First-principles data

DFT-LDA gives polar orthorhombic (Pca2_1) Hf0.5Zr0.5O2, Al on 6.25% of cation sites, Ti on 3.12% of cation sites, compensating O vacancies on 1.56% of O sites (mechanically free, single Zr15Hf14Al2TiO63 SQS, monodomain, long axis as 1, polarization as 3, sign of P taken from the fluorite reference) (remark: not checked against measurements; uncertain, as one strain is very soft) a piezoelectric constant d33 of -2.2 pm/V, a piezoelectric constant d31 of -1.4 pm/V, a piezoelectric constant d32 of -2.4 pm/V, a piezoelectric constant d15 of -1.7 pm/V and a piezoelectric constant d24 of 13.5 pm/V.